First-principles data

At the LMBJ level, LuSeCl [Pmmn] shows a m$_e$* of 1.68 m0.
According to r²SCAN, ordered Sn$_{0.5}$Ge$_{0.5}$Se [Pmn2$_1$] (+0.5% [100] uniaxial strain) (remark: doubtful) has a m$_e$* of 0.32 m0.